crystal  symmetry  case  functional  result  experimental value
Mo  Im-3m  at 4 GPa  PBEsol  average DOS within approximately ±0.2 eV of the Fermi level 0.610 states/eV per atom; mean Fermi velocity ⟨v_F⟩ 8.169 10⁵ m/s; melting point 2906 K  Mo (Im-3m) at ambient pressure: melting point = 2890 K (uncertain)
Co4InBi intermetallic  P-6m2  -  SCAN  average DOS within approximately ±0.2 eV of the Fermi level 1.415 states/eV per atom; spin polarization P close to the Fermi level -77.78 %; maximum local spin moment 1.758 μB  -
Zr2NC  R-3m  -  PW91  average DOS within approximately ±0.2 eV of the Fermi level 0.251 states/eV per atom; mean Fermi velocity ⟨v_F⟩ 8.141 10⁵ m/s  -
scandium dichloride  Fm-3m  -  revPBE  average DOS within approximately ±0.2 eV of the Fermi level 1.823 states/eV per atom; mean Fermi velocity ⟨v_F⟩ 1.236 10⁵ m/s  -